Calculated properties

## free-standing ZrO<sub>2</sub> slab (parent phase: polar orthorhombic Pca21, orientation: (110), cation layers: 5), polar axis c, bare
r²SCAN+rVV10 results
remark: this method missed its lab check
cation interlayer relaxation Δd_1,2 vs. bulk (counted from the higher-E<sub>vac</sub> surface): -9.3 %
cation interlayer relaxation Δd_2,3 vs. bulk (counted from the higher-E<sub>vac</sub> surface): 1.9 %
cation interlayer relaxation Δd_3,4 vs. bulk (counted from the higher-E<sub>vac</sub> surface): 5.3 %
cation interlayer relaxation Δd_4,5 vs. bulk (counted from the higher-E<sub>vac</sub> surface): -15.1 %

## vacuum-separated HfO<sub>2</sub> (011) slab containing 7 cation planes and constructed from the nonpolar orthorhombic structure (space group Pbcn), indexed on a 4.9 × 5.7 × 5.2 Å cell, bare
r²SCAN+rVV10 results
remark: this method missed its lab check
expansion (+) or contraction (−) of the 1–2 cation layer spacing relative to bulk (numbering starts at the outermost layer, both faces averaged): -18.7 %
expansion (+) or contraction (−) of the 2–3 cation layer spacing relative to bulk (numbering starts at the outermost layer, both faces averaged): 1.0 %
expansion (+) or contraction (−) of the 3–4 cation layer spacing relative to bulk (numbering starts at the outermost layer, both faces averaged): 1.6 %

## unsupported (-111) nanosheet comprising 5 cationic layers of m-Hf<sub>0.5</sub>Zr<sub>0.5</sub>O<sub>2</sub> (P21/c), Hf and Zr in alternate planes, with 2 × (O replaced by NH) on each face per 44 Å² cell
r²SCAN+rVV10 results
remark: not checked against measurements
expansion (+) or contraction (−) of the 1–2 cation layer spacing relative to bulk (numbering starts at the outermost layer, both faces averaged): -0.9 %
expansion (+) or contraction (−) of the 2–3 cation layer spacing relative to bulk (numbering starts at the outermost layer, both faces averaged): 0.5 %